Simulation summary

crystal; space group; case; theory; remark; result
polar orthorhombic Hf₀.₅Zr₀.₅O₂ (space group 29) with cation-site Y at 12.5% and compensating O vacancies on 3.12% of the O sublattice; -; εxx = εyy = +2% referred to the polar phase's (001) plane, this phase's own lowest-energy orientation, one SQS realization, Hf₁₄Zr₁₄Y₄O₆₂; r2SCAN; not checked against measurements; "smallest of the three pseudocubic lattice parameters 5.037 angstrom; median of the three pseudocubic lattice parameters 5.192 angstrom; largest pseudocubic lattice parameter 5.378 angstrom"
V_As–2F complex near the Al₂O₃/As-terminated GaAs(001) interface; -; at a depth of 0.7 Å in GaAs, measured from interface 1 between its upper As-terminated (001) face and Al₂O₃; HISS; "one site in one model; shallow levels aren't counted; includes a wider rearrangement of the stack; the defect moves or rebonds away from this site"; "equilibrium charge state with EF = E_VBM of GaAs 1 e; q (EF at GaAs CBM) -1 e"
interstitial H near the interface of amorphous Al2O3 on SnO(001); -; depth 0.0 Å in SnO from interface 1, O-bonded (1) at charge +1, Sn-bonded (1) at charge -1; HISS; "one site in one model; one charge is only metastable; includes a wider rearrangement of the stack; the H stays a proton, with its electrons on the stack's own atoms; the same calculation in HSE06 missed its lab check"; +1/0 trap level above the SnO valence band edge 0.80 eV
aminated monoclinic HfO₂(001) with 3.8 bridging NH₂ and 3.8 bridging OH per square nanometre; -; "band of the Mo-Cl stretch of Cl bonded to Mo (mixed with the skeletal bend at Hf bonded to N and six O; one mode per cell) at the reacting site after the step N-H* + MoO2Cl2 → N-MoO2Cl* + HCl, 1.1 nm² per periodic cell"; PBEsol; "not checked against measurements; the product may have lower forms; less sure, as it couples to atoms that were held; rough, from few k-points"; total in-plane IR intensity per cell (both components added) 59 km/mol
OH-terminated α-cristobalite SiO₂(101) with 4.9 single Si-OH groups per nm²; -; "band of the symmetric Mo-O stretch of OH bonded to Mo (mixed with the motion of the slab's own bonds; one mode per cell) at the reacting site after the step O-MoCl3(OH)* + H2O → O-MoCl2(OH)2* + HCl (earlier: MoCl5 binds at O-H and loses Cl as HCl, then H2O replaces the grafted group's Cl with OH, releasing HCl), 1.6 nm² per periodic cell"; PBEsol; the product may have lower forms; mean bond length ⟨r⟩ of the stretching bonds 1.859 angstrom
OsSi; Pm-3m; free-standing 3.95 nm thick (110) film, 19 atomic layers, 300 K, current along [001]; r2SCAN; not checked against measurements; "Sharvin conductance per unit width with EF shifted by -0.2 eV 25.1 G₀/nm; Sharvin conductance per unit width with EF shifted by -0.1 eV 23.9 G₀/nm; Sharvin conductance per unit width with EF shifted by +0.1 eV 23.1 G₀/nm; Sharvin conductance per unit width with EF shifted by +0.2 eV 24.0 G₀/nm"
W; Pm-3n; Zr diffusion via vacancies, substitutional on the W site, paired with V_W; PBEsol on r²SCAN geometries; the same calculation in r2SCAN missed its lab check on differences between solutes; "diffusion activation energy at the equilibrium vacancy concentration 6.68 eV; activation energy of diffusion at a fixed vacancy concentration 2.92 eV"
rutile (TiO₂); -; Ta dopant on a Ti site (Ta_Ti), charge 0, spin 1/2, about C2v symmetry, nucleus: Ta with 6 O at 1.96 to 1.99 Å, part of the defect, 8.86 Å from the atom with the most spin; HSE06; the defect's images may have set the spin's place; "Voronoi atomic spin population ρ 0.001 electrons; d-orbital spin population in the atom's PAW sphere 0.001 electrons"
wurtzite AlN; P6₃mc; H–Ca defect pair (Hᵢ–Ca_Al), q = -1, S = 1/2, approximate Cs symmetry; DD-PBE0 on HSE06 geometries; this charge is never the stable one; "total spin population on the Al atoms 0.07 electrons; total spin population on the Ca atoms 0.00 electrons; total spin population on the H atoms 0.50 electrons; total spin population on the N atoms 0.43 electrons"
bare Ir(111); -; ordered monolayer of the carboxylic acid C5H10O2 (R-COOH → RCOO* + ½ H2, R = butyl), 3.93 molecules per nm², 1 per cell; BEEF-vdW on rev-vdW-DF2 geometries; "this kind of calculation missed its lab check; such changes were mostly too negative"; ΔWF upon coating -1.88 eV
reactant complex of the gas-phase oxidative addition Rh(EtCp) + H2S → RhH(EtCp)(SH); -; spin triplet; ωB97X-D3(BJ); -; "S − S(separated reactants) at 298 K and 1 bar -141.2 J/(mol K); Hirshfeld fragment charge (first reactant) -0.13 e; net spin population on the first reactant fragment 1.92"
otherwise H-covered Si(110); -; band of the Si-H stretch of SiH bonded to three Si (2 modes per cell) at the reacting site after the step PH3(g) → PH2* + H* (at two bonded surface atoms (bare Ge and bare Ge)), 1.3 nm² cell; PBEsol; "not checked against measurements; the product may have lower forms; rough, from few k-points"; total in-plane IR intensity per cell (both components added) 130 km/mol
zinc-blende InP; F-43m; P–Be defect pair (P_In–Be_In), charge 0, Cs symmetry, local vibrational mode: the 13th highest of 13 found about its light atoms, mainly a stretch of P-P, in a phonon gap; r2SCAN; further local modes may be missing; "normalised kinetic energy distribution (KED) weight of the In atom contributing less to the mode out of 2 nearby 0.02; vibration angle of the defect's P atom from a ⟨111⟩ direction 23 degrees"
amorphous Ga-Zn mixed oxide with a molar Ga-to-Zn ratio of 5:1; -; "O atom (bonded to 3 Ga; 3.64 Å from the defect) at an O vacancy holding two H (charge +2; as one H on metal and a hydroxyl; the missing O was bonded to 3 Ga; nearest metals Ga at 1.6 Å, Ga at 2.6 Å, Ga at 3.0 Å, Ga at 3.3 Å and Ga at 3.3 Å)"; LAK on r²SCAN geometries; "such values missed their lab check; a learned potential made the glass"; nuclear quadrupole coupling constant C_Q of ¹⁷O 5.33 MHz
near-interfacial V_O defect with one N atom added, a-SiO₂ on a-InGaZnO₄; -; depth in a-SiO₂ = 5.6 Å, relative to interface 1; HSE06; "one site in one model; a lower state of another sort isn't counted; not checked against measurements"; "detachment energy of nitrogen as a free atom, with the charge state staying at +2 0.64 eV; detachment energy of nitrogen as a free atom when the Fermi level lies at midgap of amorphous InGaZnO₄ 0.64 eV; binding energy with respect to atomic N (positive = exothermic binding) at EF = EC of amorphous InGaZnO₄ 3.17 eV"
aqueous equilibrium [Ce(H2O)8]³⁺ + C8H4O4²⁻ ⇌ [Ce(C8H4O4)(H2O)8]⁺; -; ligand, in any protonation state: phthalate; r²SCAN-D4/SMD//B3LYP-D4 with 12 explicit outer waters; "the same calculation in ωB97M-V/SMD missed its lab check; the method's mean absolute error on like measurements is 2.9 log units; Ce's f orbital was held fixed, which can move it by several kJ/mol"; decadic logarithm of the complexation constant at 25 °C 7.6
IrH(CO)₄ + NH₂ → Ir(CO)₄ + NH₃ (abstraction, gas phase); -; -; ωB97X-D3(BJ); -; "Hirshfeld stockholder charge on the first product's iridium atom -0.04 e; r(N–H) for the bond formed in the second product 1.01 angstrom; MBO(N–H) for the new bond in the second product 1.00; Hirshfeld charge on N in the second product -0.33 e"
gas-phase dissociation SiCl3(hfac) → SiCl2(hfac) + Cl; -; hfac: hexafluoroacetylacetonato; ωB97M-V//ωB97X-D3(BJ); not checked against measurements; dissociation energy at 0 K 2.48 eV
the reaction Ni(iPr-dad)2(g) + 1/2 [Al(N(CH3)2)3]2(g) → NiAl(s) + 2 iPr-dad(g) + 3/2 HN(CH3)2(g) + 3/2 CH3NCH2(g); -; iPr-dad: 1,4-diisopropyl-1,4-diazabutadiene; optB88-vdW//rev-vdW-DF2; this method missed its lab check, putting depositions too far uphill; "ZPE-uncorrected reaction energy (electronic energies only) 3.43 eV; ΔG at 200 °C with each gas at 1 bar 0.06 eV; ΔG at 300 °C with each gas at 1 bar -0.59 eV; ΔG at 400 °C with each gas at 1 bar -1.23 eV"
MFM capacitor at 0 V (ferroelectric: tetragonal P4mm PbZr₀.₅Ti₀.₅O₃ (001), both electrodes: Ni (001)); -; 16 cation planes thick, ending in (Zr,Ti)O2 below and PbO above, ordered alloy, fcc Ni strained to fit the film, single domain, polarized toward the top interface; HSE06 band edges on the r²SCAN+rVV10 line-up; this method missed its lab check; "electron injection barrier at the electrode from which the polarization points away 1.79 eV; electron Schottky barrier height with polarization pointing toward the interface 1.33 eV; EF − EV at the interface that the polarisation points away from 1.75 eV; p-type Schottky barrier with polarisation pointing towards the interface 2.21 eV"
Al(hfac)(CH3)2 adsorbed on Al/Cu-terminated θ-CuAl2(101); -; hfac: hexafluoroacetylacetonate; optB88-vdW//rev-vdW-DF2; "the same calculation in rev-vdW-DF2 missed its lab check on binding energies; some starts fell apart, so it may be short-lived"; "free energy of adsorption with harmonic vibrational contributions at 200 °C and 10 Pa -0.40 eV; free energy of adsorption with harmonic vibrational contributions at 300 °C and 10 Pa -0.07 eV; free energy of adsorption with harmonic vibrational contributions at 400 °C and 10 Pa 0.25 eV"
4H-SiC; -; Ti–C defect pair (Ti_Si–C_Si), ground-state structure at each charge state q; HSE06; not checked against measurements; "ΔEf (q = 0) at a hydrostatic volume change ΔV/V0 = -1.5% -114 meV; ΔEf (q = 0) at a hydrostatic volume change ΔV/V0 = +1.5% 109 meV; change in defect formation energy at -2% biaxial strain in the (001) plane for charge state 0 -208 meV; change in defect formation energy at +2% biaxial strain in the (001) plane for charge state 0 133 meV; formation energy at -1% strain under [100] uniaxial stress relative to the unstrained crystal, charge state 0, energetically most favourable orientation -56 meV; formation energy at +1% strain under [100] uniaxial stress relative to the unstrained crystal, charge state 0, energetically most favourable orientation -2 meV"
TiSi₂O₆ glass; -; reaction Si-O + H2O → Si-OH + H-O of one molecule with one Si-O bond, in the reactant complex for cleavage of one typical Si–O bond (length 1.61 Å, Si–O–Si angle 155°, Si center bound to 4 O, departing O to 2 Si); r²SCAN+rVV10; "a learned potential made the glass; other bonds change too"; "d(Si–O) between the attacked and leaving atoms 1.62 angstrom; distance from the molecule-derived O to the attacked Si site 3.32 angstrom; d(O_molecule–H_transferred) 0.97 angstrom; distance between the leaving O and the transferred H 2.83 angstrom"
pristine MgO (100) facet; -; "C atom (in a molecule with no bond to the surface; bonded to H, 2 C and Ru; one of 8 alike) of intact adsorbed Ru(EtCp)2, surface coverage 0.71 nm⁻²"; r²SCAN ΔSCF on r²SCAN+rVV10 geometries; its lab check passed, but had no case like this; C 1s core-level binding energy (CLBE, from the surface's pre-adsorption vacuum level, aligned to one measured peak) 289.21 eV